DFT results

MnBr₂ (manganese(II) bromide), free-standing 2D crystal; GGA-PBEsol; lowest zone-centre optic mode frequency (negative when imaginary) 87.14 cm⁻¹